Computed values

Crystal; Symmetry; Functional; Result
Ca2Mg2Zn; R-3m; r²SCAN; "field gradient Vzz (Ca) 0.97 ×10²¹ V/m²; field gradient's asymmetry (Ca) 0.00; quadrupole coupling size (Ca) 0.961 MHz; highest NQR line (Ca) 0.206 MHz; field gradient Vzz (Mg) 0.23 ×10²¹ V/m²; field gradient's asymmetry (Mg) 0.00"
CuCs2F4; Cmce; r²SCAN+U; "field gradient Vzz (Cs) 0.39 ×10²¹ V/m²; field gradient's asymmetry (Cs) 0.04; quadrupole coupling size (Cs) 0.033 MHz; highest NQR line (Cs) 0.007 MHz; field gradient Vzz (Cu) -17.9 ×10²¹ V/m²; field gradient's asymmetry (Cu) 0.00"
CoGdSrO4; I4mm; r²SCAN+U; "field gradient Vzz (Sr) -3.29 ×10²¹ V/m²; field gradient's asymmetry (Sr) 0.01; quadrupole coupling size (Sr) 24.3 MHz; highest NQR line (Sr) 4.05 MHz; field gradient Vzz (Gd) -13.8 ×10²¹ V/m²; field gradient's asymmetry (Gd) 0.01"
C18H15ClN4O2; P-1; r²SCAN+rVV10; "field gradient Vzz (Cl) -1.52 ×10²¹ V/m²; field gradient's asymmetry (Cl) 0.97; quadrupole coupling size (Cl) 2.99 MHz; highest NQR line (Cl) 1.72 MHz"
LuHCl2; P6_3/mmc; r²SCAN+rVV10; "field gradient Vzz (Lu) 13.3 ×10²¹ V/m²; field gradient's asymmetry (Lu) 0.00; quadrupole coupling size (Lu) 1126 MHz; highest NQR line (Lu) 241 MHz; field gradient Vzz (H) -0.63 ×10²¹ V/m²; field gradient's asymmetry (H) 0.00"
AgSrF4; I4_1/a; r²SCAN; "field gradient Vzz (F) 11.1 ×10²¹ V/m²; field gradient's asymmetry (F) 0.16"
Tl3La2BiTe6; C2/m; r²SCAN+rVV10; "field gradient Vzz (La) 1.63 ×10²¹ V/m²; field gradient's asymmetry (La) 0.25; quadrupole coupling size (La) 8.12 MHz; highest NQR line (La) 1.73 MHz; field gradient Vzz (Bi) -10.6 ×10²¹ V/m²; field gradient's asymmetry (Bi) 0.24"
Ti2Ta4Ga3C3; C2/c; r²SCAN; "field gradient Vzz (Ti) 1.09 ×10²¹ V/m²; field gradient's asymmetry (Ti) 0.39; quadrupole coupling size (Ti) 6.51 MHz; highest NQR line (Ti) 1.37 MHz"
Au2SiS3; Pnnm; r²SCAN+rVV10; "field gradient Vzz (Si) 1.06 ×10²¹ V/m²; field gradient's asymmetry (Si) 0.24"
C7H9CuNO7P2; P-1; r²SCAN+rVV10; "field gradient Vzz (N) 1.67 ×10²¹ V/m²; field gradient's asymmetry (N) 0.55; quadrupole coupling size (N) 0.824 MHz; highest NQR line (N) 0.731 MHz; field gradient Vzz (Cu) -11.8 ×10²¹ V/m²; field gradient's asymmetry (Cu) 0.07"
SnTiHfO6; P4_2nm; r²SCAN; "field gradient Vzz (Hf) 17.5 ×10²¹ V/m²; field gradient's asymmetry (Hf) 0.28; quadrupole coupling size (Hf) 1429 MHz; highest NQR line (Hf) 304 MHz; field gradient Vzz (Ti) 2.12 ×10²¹ V/m²; field gradient's asymmetry (Ti) 0.69"
Mg3RuZn8; P3m1; r²SCAN; "field gradient Vzz (Ru) 2.43 ×10²¹ V/m²; field gradient's asymmetry (Ru) 0.00; quadrupole coupling size (Ru) 27.0 MHz; highest NQR line (Ru) 8.11 MHz"